CF2GeLa2N4 (C2/m, #12)
functional: DFT-LDA
remark: doubtful: it includes the strain energy of another functional's geometry
ΔE_mix vs. Cmcm LaCN2F and Cmcm LaGeN2F: 34.57 meV per atom